Simulation summary

ScZrP2 (R-3m, rhombohedral) / PBEsol / bulk modulus K 124 GPa
SrCo2PAs (I4mm, tetragonal) / PBEsol / DOS within ~0.4 eV of E_F 0.733 states/eV per atom / near-E_F spin polarization 14.49 % / largest local magnetic moment (spin contribution) 0.293 μ_B
Ti6CuTe2 (P-62m, hexagonal) / SG4 / volume 17.1 Å^3/atom
MoPtPd, (110) thin film, about 11 Å thick (on the ordered crystal's own axes) / PBEsol / workfunction 5.22 eV
La2PtPd (R-3m), (11-20) surface, 4.2 Å film / HISS / workfunction 3.23 eV
Zr2PtGa2 (P4/mbm, tetragonal), neutral zirconium antisite on the gallium site (Zr_Ga), 30-atom cell / r2SCAN / mean outward relaxation of the nearest neighbours around the defect 0.067 Å / largest host-atom relaxation distance 0.260 Å
CaLaPTe (R3m, rhombohedral), (11-20) surface, 6.5 Å film / mBEEF / ionization potential 4.00 eV
La8RuIrPt2 (P2/m, monoclinic), neutral vacancy on the lanthanum sublattice (V_La) (next to 1 Ir and 2 Pt), 24-atom cell / HSE06 / DOS within ~0.4 eV of E_F 0.730 states/eV per atom
ordered Ta0.5Nb0.5Ru (P4/mmm, tetragonal) / r2SCAN / DOS within ~0.4 eV of E_F 1.002 states/eV per atom / enthalpy of mixing ΔH_mix from the P4/mmm end members TaRu and NbRu 1.228 meV atom⁻¹
Au3Ag2 (P4/m) / r2SCAN / DOS within ~0.2 eV of E_F 0.242 states/eV per atom
scandium(III) selenide (Sc2Se3) (R-3m, rhombohedral) / r2SCAN+rVV10 / conduction-band effective mass 0.65 m₀
CsZnAgS2 (Cmme, orthorhombic) / HSE06 / ΔE_f -0.87 eV per atom
iron monoboride (FeB) (Cmcm, orthorhombic), (100) surface, 5.7 Å film / HSE06 / DOS within ~0.2 eV of E_F 0.286 states/eV per atom / near-E_F spin polarization -24.45 % / largest local magnetic moment (spin contribution) 2.772 μ_B
MgZn2WN4 (I-42m, tetragonal), (100) surface, 9.4 Å film / HSE06 / specific surface energy 2.25 J/m^2
Lu4Se3S (Pm-3m) / r2SCAN / ΔE_f -1.84 eV per atom
magnesium metavanadate (MgV2O6) (C2/m, monoclinic), selenium replacing vanadium (Se_V), 1 in 6 / LDA / net spin magnetic moment per cell 1 μ_B / largest local magnetic moment (spin contribution) 0.256 μ_B
WSnS2Se2 (Cm, monoclinic), nanosheet, 1 layer / HSE06 (remark: doubtful) / workfunction 5.91 eV
VZn2Ga (P4/mmm, tetragonal) / BEEF-vdW / volume 14.4 Å^3/atom
InAl2PSb2 (Imm2, orthorhombic) / r2SCAN+D3(BJ)-ATM+SOC / volume 27.6 Å^3/atom
TiFe2Zn20 (Fd-3m, cubic) / PBEsol / volume 13.7 Å^3/atom
Hf4Bi7Sb (I-42m, tetragonal) / HSE06 (remark: doubtful) / DOS within ~0.4 eV of E_F 0.297 states/eV per atom
Ba4As (Pm-3m, cubic) / r2SCAN / ΔE_f -0.58 eV per atom
ordered ScTe0.5Se0.5 (P-6m2, hexagonal), (11-20) surface, 9.7 Å film / rev-vdW-DF2 / workfunction 3.59 eV
Pd3Au3Ga2 (P-62m, hexagonal), (10-10) surface, 18.3 Å film / r2SCAN / mean nearest-neighbour (NN) spacing 2.634 Å / film thickness (nucleus to nucleus) 16.79 Å / shortest nearest-neighbor distance 2.498 Å
Cu2CdSnS2Se2 (C2, monoclinic), bromine replacing selenium (Br_Se), 1 in 8 / HLE17 / calculated maximum gap around the Fermi energy 1.135 eV / calculated ε(lowest unoccupied) − ε(highest occupied) 0.000 eV
CoTi2Si2 (P4/mbm), neutral Si vacancy, 30-atom cell, from the pure elements / MACE-MPA-0 (machine-learned potential) / ΔE_f 3.04 eV
LiRuO3 (R-3c, rhombohedral), (11-20) surface, 7.6 Å film / PBEsol / DOS within ~0.2 eV of E_F 0.514 states/eV per atom
IrSiTe (P2_1/c, monoclinic), (010) surface, 12.5 Å film / HSE06 / ionization potential 5.26 eV
CaFeSn3 (I4mm), (100) surface, 9.4 Å film / PBEsol+DMFT (remark: doubtful: the cells may differ in a second way, such as a distortion that only some of them made, so their differences needn't come from the stated change) / largest local d moment surviving at long times in the paramagnet 1.397 μ_B
Pb3SSeTe (P3m1, trigonal), neutral lead antisite on the tellurium site (Pb_Te) (site 1 of 2), 36-atom cell, from the pure elements / r2SCAN / ΔE_f 2.55 eV
Co3NiAs3S5 (R3, rhombohedral), chromium replacing cobalt (Cr_Co), 1 in 6 / SevenNet-0 (machine-learned potential) / substitution energy E_sub 0.13 eV
InGaP2 (P-4m2), Al substituting for Ga (site 3 of 3), 1 in 8 / r2SCAN / calculated maximum gap around the Fermi energy 1.426 eV / calculated ε(lowest unoccupied) − ε(highest occupied) 1.426 eV; vs lab value: undoped InGaP2 (phase not stated): band gap 1.86 eV (lattice-matched to GaAs; varies with ordering)